Sr2CaNi9 (No. 160)
functional: PBEsol
near-Fermi-level density of states (DOS, window half-width ≈ 0.4 eV): 1.142 states/eV per atom
spin polarisation near the Fermi level: -27.79 %
largest local magnetic moment (spin contribution): 0.351 μ_B
enthalpy of mixing ΔH_mix from the R-3m end members CaNi3 and SrNi3: 2.774 meV per atom

RbCaH6N3 (No. 15), v_N^{0} defect (4-fold site), periodic cell with 44 atoms
functional: PBEsol
remark: doubtful
total magnetic moment per cell: 0.111 μ_B
largest local magnetic moment (spin contribution): 0.002 μ_B

MgAg2Cu (Fm-3m), (110) surface, 4.4 Å film
functional: r²SCAN
average distance from each atom to its closest neighbor: 2.687 Å
z_max − z_min of the slab's atomic positions: 2.507 Å
closest atom–atom distance: 2.647 Å

TiTaB3 (No. 63)
functional: MACE-MPA-0 (machine-learned potential)
Voigt–Reuss–Hill shear modulus: 229.9 GPa
E_Hill: 553.3 GPa
isotropic Poisson ratio (VRH): 0.204
longitudinal sound velocity v_l (polycrystalline): 8.315 km/s
transverse sound velocity v_t of the polycrystalline aggregate: 5.073 km/s
Debye temperature Θ_D from the average sound velocity: 781.7 K

Ag2In2Sn (No. 127)
functional: MACE-MPA-0 (machine-learned potential)
minimum optical phonon frequency ω_min at the Γ point (imaginary modes negative): 31.52 cm⁻¹

Co3Si(100) slab (No. 59), 7.9 Å thick
functional: r²SCAN+rVV10
net magnetic moment μ: 1.18 μB per atom

In3GaTeSe3 (No. 31), Se_Ga^{0} defect, 32-atom simulation cell, with respect to the elemental phases
functional: PET-OMat-S+D3(BJ) (machine-learned potential)
ΔE_f: 1.82 eV

TiNb2Ru6Al3 (No. 139), Ru_Nb^{0} defect, periodic cell with 24 atoms
functional: rev-vdW-DF2
near-Fermi-level density of states (DOS, window half-width ≈ 0.4 eV): 0.518 states/eV per atom

Cd8Se5Te3 (No. 156), v_Se^{0} defect (site 4 of 5), periodic cell with 48 atoms
functional: r²SCAN
average nearest-neighbor outward relaxation at the defect site: -0.418 Å
maximum host-atom displacement: 0.912 Å

Sn4GeS4Se6 (Cm)
functional: HSE06+D3(BJ)
calculated E_g: 1.11 eV

Y2ZnSn(100) slab (No. 11), 11.2 Å thick
functional: PET-OMat-S (machine-learned potential)
surface energy γ: 1.01 J/m²

SnGeSSe3 (P3m1)
functional: HSE06+D3(BJ)
ΔE_f: -0.33 eV per atom

Y5Bi4Se(100) slab (No. 87), 9.7 Å thick
functional: HSE06
work function: 3.44 eV

Sc2GaAl5N8 (No. 8)
functional: LDA
calculated maximum bandgap in the neighbourhood of the Fermi energy: 3.369 eV
calculated occupied-unoccupied gap: 3.369 eV

BiSbTe2O7 (No. 5)
functional: PBEsol
remark: doubtful: the cell and its end members may not have kept one structure
enthalpy of mixing ΔH_mix from the C2/m end members Bi2Te2O7 and Sb2Te2O7: -5.746 meV per atom

Ti4AlSiC2 (No. 187), Hf_Ti defect (site 1 of 2), 1-in-16 replacement
functional: HSE06
substitution energy: 0.35 eV

Pb4AsI5 (No. 2), Pb_I^{0} defect (site 1 of 3), 30-atom simulation cell, with respect to the elemental phases
functional: PBEsol
remark: doubtful
ΔE_f: 2.79 eV

magnesium aluminium oxide (No. 63), vanadium-for-Mg substitution, 1-in-10 replacement
functional: LDA+U
total magnetic moment per cell: 3.001 μ_B
largest local magnetic moment (spin contribution): 2.675 μ_B

Ta2Te2Se, free-standing 2D crystal
functional: TASK
work function: 4.59 eV

Ta2MoWSe8 (Pm)
functional: BEEF-vdW
calculated E_g: 0.00 eV

Sc4Rh2Ga(0001) slab (No. 166), 21.8 Å thick
functional: PBEsol
surface energy γ: 1.12 J/m²

Au2InSn, (100) film, about 8 Å thick ({11-20} on the underlying hexagonal axes), with Sb for the outermost In
functional: PBEsol
near-Fermi-level density of states (DOS, window half-width ≈ 0.2 eV): 0.432 states/eV per atom

K2PbSnGeSe4 (No. 8)
functional: mBEEF
ΔE_f: -0.72 eV per atom

In8Sn(110) slab (No. 139), 6.8 Å thick
functional: r²SCAN
work function: 4.18 eV